Computed values

P2O5 in R-3m by r2SCAN+rVV10 → mass per unit volume 3.05 g/cm3, cohesive energy 5.16 eV per atom [lab value: P4O10 (phase not stated): density = 2.3 g/cm³ (298 K), cohesive energy = 1612.8 kcal/mol (298 K, crystalline, thermochemical)]
elpasolite K2NaAlH6 by PBE → mass per unit volume 1.66 g/cm3, decomposition energy ΔEd (compound minus competing phases) -41 meV/atom, cohesive energy 2.23 eV per atom
Ag2PtBr5 in P-1, triclinic by r2SCAN+rVV10 → mass per unit volume 6.43 g/cm3, decomposition energy ΔEd (compound minus competing phases) 34 meV/atom, cohesive energy 2.85 eV per atom
LuNiBC in P4/nmm, tetragonal by r2SCAN → mass per unit volume 9.38 g/cm3, cohesive energy 6.34 eV per atom, density of states at the Fermi level 0.16 per eV per atom